First-principles data

| formula | theory | remark | log10 of the thermal desorption rate constant k$_{des}$ in s⁻¹ at 200 °C | log10 of the thermal desorption rate constant k$_{des}$ in s⁻¹ at 300 °C | log10 of the thermal desorption rate constant k$_{des}$ in s⁻¹ at 400 °C |
|---|---|---|---|---|---|
| SiH$_{2}$Br$_{2}$* on Mo(110) | detailed balance with unit sticking on r²SCAN+rVV10//rev-vdW-DF2 | the same calculation in rev-vdW-DF2 missed its lab check on binding energies; some starts fell apart, so it may be short-lived | -15.3 | -9.8 | -5.9 |